ZnGaSnSb$_{3}$ in Cc; r²SCAN+rVV10; volume per atom: 30.2 A^3/atom
GaMo$_{3}$N$_{5}$ in P-6m2; DFT-r2SCAN; net magnetization: 0.00 Bohr magnetons per atom
CuAuGeSe3 in Pna21; r²SCAN+rVV10; formation enthalpy: -0.18 eV/atom
Zn$_{4}$InP$_{5}$ in P-3m1; r²SCAN+rVV10; net magnetization: 0.00 Bohr magnetons per atom